Within LAK on r²SCAN geometries, a Ga atom (bonded to 4 O; 3.10 Å from the defect) at an O vacancy (charge +2; the missing O was bonded to 2 Ga and 1 Zn; nearest metals Zn at 2.8 Å, Ga at 3.0 Å, Ga at 3.1 Å, Ga at 3.1 Å and Zn at 3.1 Å) in amorphous InGaZnO4 of low density (5.24 g/cm³) (remark: such values missed their lab check; a learned potential made the glass; includes a lasting rearrangement of the glass; the sign means little, as η is near 1) is found to have a C_Q(⁷¹Ga) of 14.0 MHz.